Simulation summary

Formula & Case & Functional & Remark & Core-level C 1s binding energy (from the vacuum level of the adsorbate-free surface, calibrated to one measured line) [eV] \\
\hline
am-SiO2 with a surface OH concentration of 4.1 per nm² & C atom (in C8H18N2W; bonded to N and 3 C; one of 2 alike) of the adsorbed product of the step O-H* + O-W(NtBu)2(NMe2)* → (O)2W(NtBu)2* + HNMe2 (earlier: W(NtBu)2(NMe2)2 binds at O-H and loses NMe2 as HNMe2), surface coverage 0.69 nm⁻² & PBEsol ΔSCF on r2SCAN+rVV10 geometries & its lab check passed, but had no case like this; one small patch, and a learned potential made the glass; the surface is metastable, as it has a lower form; the product may have lower forms & 291.10 \\